Calculated properties

A pair made of a C dopant on an O site and H in an interstitial position in c-In2O3 was studied in DFT-HSE06, where its binding energy (positive if they attract) (Fermi level at the conduction band's bottom) equals 1.03 eV and its binding energy (positive if they attract) (between neutral defects) equals 0.75 eV.

A Co dopant on a Ca site in rhombohedral CaSrNF (No. 160) (in the growth regime where the defect forms most readily) was studied in r2SCAN with HSE06 band edges, where its formation energy with Fermi level in mid gap equals 1.49 eV.

Within DFT-r2SCAN, monoclinic Ir6Ba7O19 (No. 12) is found to have an energy above hull of 1 meV/atom, a cohesive energy of 5.37 eV/atom, a density of 8.65 g/cm³ and a formation energy with spin-orbit coupling of -1.919 eV/atom.

An O dopant on a Te site in orthorhombic Ba2Ge2Te5 (No. 33) (4a (0.06, 0.68, 0.95)) was studied in r2SCAN+rVV10 with HSE06 band edges, where its transition level above valence band (0/-2) equals 1.28 eV and its transition level below conduction band (0/-2) equals 0.07 eV.

A N dopant on an O site in monoclinic NbAlSr4O8 (No. 14) (Wyckoff position 4e at (0.05, 0.71, 0.87)) was studied in r2SCAN with HSE06 band edges (remark: further charges may be stable), where its emission width at 300 K (electron capture at charge 0) equals 0.75 eV.

Within r2SCAN with HSE06 band edges, As on S's site in InPS4 (I-4) is found to have a transition level above valence band (+1/0) of 0.88 eV, a transition level below conduction band (+1/0) of 2.62 eV, a transition level above valence band (0/-1) of 1.91 eV and a transition level below conduction band (0/-1) of 1.59 eV.

Within r2SCAN+rVV10 with HSE06 band edges, a Nd dopant on a Cu site in trigonal Cu2BaGeSe4 (No. 152) (remark: further charges may be stable) is found to have a zero phonon line (hole capture at charge 0) of 0.85 eV, a relaxation energy (hole capture at charge 0) of 0.27 eV, a mean phonon energy (hole capture at charge 0) of 15 meV, a lower bound on the Huang Rhys factor (hole capture at charge 0) of 18.4, a classical barrier to nonradiative capture (hole capture at charge 0) of 0.31 eV and an emission peak if radiative (hole capture at charge 0) of 0.58 eV.

A Mn dopant on a Mg site in tetragonal MoMgSr2O6 (No. 87) (in the growth regime where the defect forms most readily) was studied in r2SCAN with HSE06 band edges, where its formation energy with Fermi level at valence band top (charge -1) equals 4.41 eV.

Within r2SCAN with HSE06 band edges, a F dopant on an O site in pyrochlore Sc2Si2O7 (Wyckoff position 48f (0.43, 0.12, 0.12), at the chemical potential limit most favorable to the defect) (remark: further charges may be stable) is found to have a formation energy with Fermi level in mid gap of -0.25 eV.

Within DFT-r2SCAN, tetragonal NbTaLi2O6 (No. 99) is found to have a calculated least direct gap of 2.61 eV and a calculated band gap with spin-orbit coupling of 2.55 eV.

A pair made of an Al dopant on an Y site and the O vacancy in cubic Y2O3 was studied in DFT-HSE06, where its binding energy (positive if they attract) (Al_Y(0) + v_O(+2) → Al_Y–v_O(+2)) equals 1.18 eV, its binding energy (positive if they attract) (Al_Y(0) + v_O(+1) → Al_Y–v_O(+1)) equals 0.67 eV, its binding energy (positive if they attract) (Al_Y(0) + v_O(0) → Al_Y–v_O(0)) equals 0.41 eV, its binding energy (positive if they attract) (Al_Y(-1) + v_O(0) → Al_Y–v_O(-1)) equals 0.58 eV and its binding energy (positive if they attract) (Al_Y(-1) + v_O(-1) → Al_Y–v_O(-2)) equals 0.65 eV.

Fe_i migration in β-Ga2O3 (charge state +3, unpaired electrons: 5) was studied in DFT-HSE06 (remark: this method missed its lab check), where its migration barrier (along [0 1 0]) equals 0.66 eV.

the rhombohedral ZnRh4Fe3(11-20) surface (No. 166) (ZnRh4Fe3 termination above ZnRh4Fe3) was studied in DFT-r2SCAN, where its moment within spheres of topmost atoms (Rh) equals 0.86 μB and its moment within spheres of topmost atoms (Fe) equals 3.45 μB.

Within DFT-r2SCAN, the tetragonal InNi2Zr2(110) surface (No. 127) (half a layer of In termination above Zr) is found to have a work function of 4.15 eV.

Within r2SCAN+rVV10, monoclinic TaZr2S6 (No. 12) is found to have a formation energy of -1.56 eV per atom.

Within DFT-r2SCAN, the orthorhombic Hf2N(010) surface (No. 58) (half a layer of N termination above Hf) is found to have an outer atoms move out from slab middle (N) of -0.55 Å.

monoclinic C8H12CuN4O6V2 (No. 14) was studied in DFT-HSE06, where its calculated layer band gap equals 3.51 eV.

Within DFT-r2SCAN, the (010) surface of CdGeAsP (Cc) (ending in CdAs over Ge, from the bulk band edges) is found to have an ionization energy of 5.12 eV.

Within r2SCAN+rVV10 with HSE06 band edges, a Cr dopant on a Zn site in orthorhombic ZnHgSe2 (No. 33) is found to have a unpaired electrons (charge +2) of 2, a unpaired electrons (charge +1) of 3 and a unpaired electrons (charge 0) of 4.

Within r2SCAN with HSE06 band edges, Li on Zn's site in CdZn2S3 (Cc) (site 4a at 0.0 0.25 0.5, in the growth that favours it most) (remark: further charges may be stable) is found to have a formation energy with Fermi level at valence band top (charge +1) of 1.20 eV and a formation energy with Fermi level at valence band top (charge -1) of 1.50 eV.

Within r2SCAN with HSE06 band edges, interstitial Ti in TiAs2O7 (C2/c) (remark: further charges may be stable) is found to have a unpaired electrons (charge +4) of 0.00, a unpaired electrons (charge +3) of 1 and a unpaired electrons (charge +2) of 0.00.

orthorhombic SnAu2CaSe4 (No. 23) was studied in DFT-HSE06, where its calculated layer band gap equals 3.16 eV.

Co on Zn's site in zinc-blende ZnSe (F-43m) (in the growth that favours it most) was studied in r2SCAN with HSE06 band edges (remark: further charges may be stable), where its formation energy with Fermi level in mid gap equals 0.01 eV.

the tetragonal Zr4HfN5(110) surface (No. 87) (ZrN termination above ZrN and HfN) was studied in DFT-r2SCAN, where its outer atoms move out from slab middle (N) equals -0.04 Å and its outer atoms move out from slab middle (Zr) equals -0.16 Å.